Calculated properties

According to DFT (r2SCAN), h-BN-like ZnO with 50% Mg substitution on the cation sublattice, layers constrained to be planar (wz (0001) in-plane lattice, ε∥ = +3%, 1 SQS, Zn₂₄Mg₂₄O₄₈) (remark: not checked against measurements) has an energy above the wurtzite film of 32.7 meV per formula unit.
At the r2SCAN+rVV10 level, h-BN-like Al₀.₆₇Sc₀.₃₃N with 8.33% Ga substitution on the cation sublattice, layers constrained to be planar (wz (0001) in-plane lattice, ε∥ = -1%, 1 SQS, Al₂₈Sc₁₆Ga₄N₄₈) (remark: not checked against measurements) shows an energy above the wurtzite film of 314.2 meV per formula unit.
According to DFT (LDA), layered hexagonal ZnO, held flat (-1% biaxial strain relative to the wurtzite phase's (0001) plane) (remark: not checked against measurements) has an energy above the wurtzite film of 331.6 meV per formula unit.
According to DFT-PBEsol, layered hexagonal (held flat) GaN with Sc on 25% of the cation sites (clamped to the wurtzite phase's (0001) plane at -3% biaxial strain, one quasi-random Ga36Sc12N48 cell) (remark: not checked against measurements) has an energy above the wurtzite film of 532.5 meV per formula unit.
At the DFT (LDA) level, layered hexagonal GaN, held flat (+3% biaxial strain relative to the wurtzite phase's (0001) plane) (remark: not checked against measurements) shows an energy above the wurtzite film of 438.9 meV per formula unit.
At the DFT (r2SCAN) level, h-BN-like GaN with 4.17% B substitution on the cation sublattice, layers constrained to be planar (wz (0001) in-plane lattice, ε∥ = -1%, 1 SQS, Ga₄₆B₂N₄₈) (remark: not checked against measurements) shows an energy above the wurtzite film of 566.6 meV per formula unit.
At the HSE06 on r2SCAN+rVV10 geometries level, h-BN-like AlN with 25% Sc substitution on the cation sublattice, layers constrained to be planar (wz (0001) in-plane lattice, ε∥ = +2%, 1 SQS, Al₃₆Sc₁₂N₄₈) (remark: not checked against measurements) shows an energy above the wurtzite film of 154.8 meV per formula unit.
At the DFT (r2SCAN) level, layered hexagonal (held flat) ZnO with Mg on 33.3% of the cation sites (clamped to the wurtzite phase's (0001) plane at +3% biaxial strain, one quasi-random Zn32Mg16O48 cell) (remark: not checked against measurements) shows an energy above the wurtzite film of 62.8 meV per formula unit.
At the HSE06 on r2SCAN+rVV10 geometries level, layered hexagonal (held flat) GaN with La on 8.33% of the cation sites (clamped to the wurtzite phase's (0001) plane at -2% biaxial strain, one quasi-random Ga44La4N48 cell) (remark: not checked against measurements) shows an energy above the wurtzite film of 533.0 meV per formula unit.
According to r2SCAN+rVV10, h-BN-like Al₀.₆₇Sc₀.₃₃N with 16.7% Ga substitution on the cation sublattice, layers constrained to be planar (wz (0001) in-plane lattice, ε∥ = 0%, 1 SQS, Al₂₄Sc₁₆Ga₈N₄₈) (remark: not checked against measurements) has an energy above the wurtzite film of 266.5 meV per formula unit.
At the HSE06 on r2SCAN+rVV10 geometries level, h-BN-like AlN with 16.7% B substitution on the cation sublattice, layers constrained to be planar (wz (0001) in-plane lattice, ε∥ = -3%, 1 SQS, Al₄₀B₈N₄₈) (remark: not checked against measurements) shows an energy above the wurtzite film of 464.0 meV per formula unit.
At the DFT-PBEsol level, layered hexagonal (held flat) AlN (clamped to the wurtzite phase's (0001) plane at -3% biaxial strain) (remark: not checked against measurements) shows an energy above the wurtzite film of 664.0 meV per formula unit.